First-principles data

Q: What does PBE+rVV10L give for the diamond-cubic germanium(111) surface (16.4 Å film, hydrogen-capped)?
A: The CBM depth below vacuum is 4.11 eV.

Task: estimate the HSE06@PBE result for a sheet of GeS2 (P42/nmc) (1 layer).
Answer: CBM depth below vacuum 3.77 eV

As measured, SnO2 (P42/mnm) has an electron affinity of 4.9 eV.
Q: What does DFT (PBE) give for the tin dioxide(0001) surface (P3_221) (8.4 Å film)?
A: The CBM depth below vacuum is 5.37 eV.

Task: estimate the r2SCAN+D4 result for a sheet of brucite MgH2O2 (P-3m1) (3 layers).
Answer: CBM depth below vacuum 0.60 eV

Task: estimate the DFT-LDA result for a nanosheet of WSSe (P-3m1) (3 layers) (remark: doubtful).
Answer: CBM depth below vacuum 3.86 eV

Experimentally, GaAs (cubic, F-43m) has an electron affinity of 4.07 eV.
Q: What does DFT (PBEsol) give for the WZ gallium arsenide(10-10) surface (3.5 Å film)?
A: The CBM depth below vacuum is 3.59 eV.

Q: What does DFT (PBE) give for a sheet of BP (P63/mmc) (5 layers)?
A: The CBM depth below vacuum is 5.00 eV.

Task: estimate the DFT-LDA result for the GaAl2P2N(100) surface (Imm2) (9.0 Å film).
Answer: CBM depth below vacuum 4.60 eV

Q: What does PBEsol+D3 give for the (11-20) surface of InGaP2 (P3m1) (8.0 Å film)?
A: The CBM depth below vacuum is 3.69 eV.

As measured, PbSe (Fm-3m) has an electron affinity of 4.2 eV.
Q: What does DFT (r2SCAN) give for the B1 lead selenide(001) surface (6.2 Å film)?
A: The CBM depth below vacuum is 2.90 eV.

In the lab, PbS (Fm-3m) shows an electron affinity of 4.6 eV (300 K).
Q: What does DFT (PBEsol) give for the B1 lead sulfide(001) surface (6.0 Å film)?
A: The CBM depth below vacuum is 3.00 eV.

Task: estimate the r2SCAN+D4 result for a nanosheet of HAlO2.
Answer: CBM depth below vacuum 0.97 eV

Q: What does DFT-LDA give for the (001) surface plane of jervisite (NaScSi2O6) (7.7 Å film)?
A: The CBM depth below vacuum is 4.18 eV.

Q: What does DFT (PBE) give for the (100) surface of Zn2SeS (Pmn21) (5.8 Å film)?
A: The CBM depth below vacuum is 3.14 eV.

Task: estimate the DFT (PBE) result for the PbSn4Se5(110) surface (I4/mmm) (9.0 Å film).
Answer: CBM depth below vacuum 3.82 eV

Q: What does optB88-vdW give for a nanosheet of WMoSe4 (Pmma) (2 layers)?
A: The CBM depth below vacuum is 4.18 eV.

Q: What does WC give for a nanosheet of BiSbSe2Te?
A: The CBM depth below vacuum is 4.98 eV.

Task: estimate the DFT (r2SCAN) result for the K2Zn6O7(110) surface (P4_2/mnm) (7.7 Å film).
Answer: CBM depth below vacuum 3.21 eV

Q: What does HSE06@PBE give for the (11-20) surface of Mg2PBr (R3m) (4.2 Å film)?
A: The CBM depth below vacuum is 3.28 eV.

Q: What does HSE06@PBE give for the Al3P2As(11-20) surface (P3m1) (5.9 Å film)?
A: The CBM depth below vacuum is 4.93 eV.

Task: estimate the DFT (PBEsol) result for the magnesium acetylide(001) surface (I4/mmm) (14.1 Å film).
Answer: CBM depth below vacuum 4.81 eV

Q: What does PBEsol+D3 give for the MgCd2ZnS4(010) surface (Cm) (6.0 Å film)?
A: The CBM depth below vacuum is 3.54 eV.

Q: What does DFT-LDA give for a nanosheet of Ge2PBr (Pmn2_1) (1 layer)?
A: The CBM depth below vacuum is 4.33 eV.

Task: estimate the DFT (PBE) result for the BiSbSTe2(010) surface (C2/m) (6.3 Å film).
Answer: CBM depth below vacuum 4.52 eV

Q: What does hybrid DFT (HSE06) give for the Sc3AlN4(11-20) surface (R-3m) (6.2 Å film)?
A: The CBM depth below vacuum is 1.98 eV.

Q: What does r2SCAN+D3(BJ) give for the ScInAl2N4(11-20) surface (P3m1) (5.0 Å film)?
A: The CBM depth below vacuum is 3.36 eV.

Q: What does PW91 give for the CaCd2As2(11-20) surface (P-3m1) (6.7 Å film)?
A: The CBM depth below vacuum is 4.25 eV.

Task: estimate the hybrid DFT (HSE06) result for the chalcopyrite copper indium telluride(110) surface (4.4 Å film).
Answer: CBM depth below vacuum 3.61 eV

Task: estimate the DFT (PBE) result for the (010) surface plane of lautite (CuAsS) (Pnma) (5.7 Å film).
Answer: CBM depth below vacuum 4.01 eV

Q: What does PBEsol+D3 give for the γ-lithium metaborate(110) surface (7.4 Å film)?
A: The CBM depth below vacuum is 0.61 eV.

Task: estimate the hybrid DFT (HSE06) result for a nanosheet of phosphorus.
Answer: CBM depth below vacuum 3.97 eV

Q: What does hybrid DFT (HSE06) give for the Sc3C2F(11-20) surface (P-3m1) (6.6 Å film)?
A: The CBM depth below vacuum is 2.11 eV.